Calculated properties

Calculations on SrLa$_{3}$Rh$_{4}$O$_{12}$ (space group Pm) with r2SCAN yield a Sr 4d partial density of states at the Fermi level per eV per Sr atom of 0.038, a La 5d partial density of states at the Fermi level per eV per La atom of 0.049, a La 4f partial density of states at the Fermi level per eV per La atom of 0.016, a Rh 4d partial density of states at the Fermi level per eV per Rh atom of 1.02 and an O 2p partial density of states at the Fermi level per eV per O atom of 0.21. With r2SCAN, we obtain for Y$_{3}$Co$_{2}$Au (space group P4/mmm) an Y 4d partial density of states at the Fermi level per eV per Y atom of 0.46, a Co 3d partial density of states at the Fermi level per eV per Co atom of 0.19 and an Au 5d partial density of states at the Fermi level per eV per Au atom of 0.079. With r2SCAN, we obtain for TiNb$_{6}$Au (space group Amm2) a Ti 3d partial density of states at the Fermi level per eV per Ti atom of 0.94, a Nb 4d partial density of states at the Fermi level per eV per Nb atom of 0.68 and an Au 5d partial density of states at the Fermi level per eV per Au atom of 0.11. Calculations on La$_{4}$Cu$_{5}$Sb$_{8}$ (space group P4mm) with r2SCAN yield a La 5d partial density of states at the Fermi level per eV per La atom of 0.15, a La 4f partial density of states at the Fermi level per eV per La atom of 0.071, a Cu 3d partial density of states at the Fermi level per eV per Cu atom of 0.057, a Sb 5s partial density of states at the Fermi level per eV per Sb atom of 0.025 and a Sb 5p partial density of states at the Fermi level per eV per Sb atom of 0.24. With r²SCAN+rVV10, we obtain for CaLaSeS (space group R3m) a Ca 3d partial density of states at the Fermi level per eV per Ca atom of 0.24, a La 5d partial density of states at the Fermi level per eV per La atom of 1.03, a La 4f partial density of states at the Fermi level per eV per La atom of 0.15, a Se 4p partial density of states at the Fermi level per eV per Se atom of 0.069 and a S 3p partial density of states at the Fermi level per eV per S atom of 0.064. With r²SCAN+rVV10, we obtain for In$_{4}$SnBi$_{4}$ (space group I4/m) an In 5s partial density of states at the Fermi level per eV per In atom of 0.15, an In 5p partial density of states at the Fermi level per eV per In atom of 0.27, a Sn 5s partial density of states at the Fermi level per eV per Sn atom of 0.10, a Sn 5p partial density of states at the Fermi level per eV per Sn atom of 0.34, a Bi 6s partial density of states at the Fermi level per eV per Bi atom of 0.032 and a Bi 6p partial density of states at the Fermi level per eV per Bi atom of 0.67. With r2SCAN, we obtain for La$_{2}$InSn$_{8}$ (space group P4/mmm) a La 5d partial density of states at the Fermi level per eV per La atom of 0.52, a La 4f partial density of states at the Fermi level per eV per La atom of 0.16, an In 5s partial density of states at the Fermi level per eV per In atom of 0.16, an In 5p partial density of states at the Fermi level per eV per In atom of 0.22, a Sn 5s partial density of states at the Fermi level per eV per Sn atom of 0.063 and a Sn 5p partial density of states at the Fermi level per eV per Sn atom of 0.42. With r2SCAN, we obtain for Ti$_{5}$AgAl$_{4}$ (space group P4/mmm) a Ti 3d partial density of states at the Fermi level per eV per Ti atom of 0.99, an Ag 4d partial density of states at the Fermi level per eV per Ag atom of 0.072 and an Al 3p partial density of states at the Fermi level per eV per Al atom of 0.13.